First-principles data

V₃Cr₂Al₂ [R3̄m], neutral Cr vacancy (Vac_{Cr}), 28-atom cell, μi = μi(pure element) | PET-OMat-S (machine-learned potential) | formation enthalpy: 1.66 eV
HfRhCuAl [F-43m], (110) surface, 4.4 Å film | optPBE-vdW | DOS within ~0.2 eV of EF: 1.052 states/eV per atom